| Crystal | Symmetry | System | Method | Result | experimental value |
|---|---|---|---|---|---|
| monoclinic NaCd11(CN2)12 (101) surface | C2/m | - | DFT-r2SCAN | specific surface energy 0.38 J/m² | - |
| double perovskite Sr2AlSbO6 | - | V(O)^0 defect, O-rich | DFT-r2SCAN | ΔEf 4.24 eV | - |
| marcasite-type ruthenium diantimonide | - | - | DFT-r2SCAN | formation energy of the most stable exchange antisite pair 5.20 eV | - |
| orthorhombic BaAg2SnS4 | I222 | - | DFT-HSE06 | theoretical direct gap Eg^dir 1.94 eV | - |
| L10 manganese aluminum | - | - | DFT-r2SCAN | crystal density 4.90 g cm⁻³; decomposition energy (negative if stable) -66 meV/atom; cohesion energy 3.73 eV/atom; D(EF) 0.36 per eV per atom | MnAl (τ (L1_0), P4/mmm): density 5.2 g/cm³ |
| trigonal PtAuGa2 | P-3m1 | - | DFT-r2SCAN | mean atomic volume 17.9 Å³ per atom | - |
| orthorhombic dicobalt germanide | Pnma | - | DFT-r2SCAN | equilibrium crystal shape (ECS) elongation 1.026; Wulff shape flatness 1.01; percentage area of the main crystallographic form in the equilibrium habit 33 %; Wulff-averaged surface energy 1.47 J/m²; 5 nm particle formation energy 0.146 eV/atom; sphericity (Wulff construction) 0.93 | - |
| orthorhombic MgPt5 | Cmmm | He(i) defect | DFT-r2SCAN | Eb of one added He atom -3.75 eV; lattice volume expansion due to a single helium interstitial 8.4 Å3; change in total magnetic moment of the cell on adding one He atom 0.00 Bohr magnetons | - |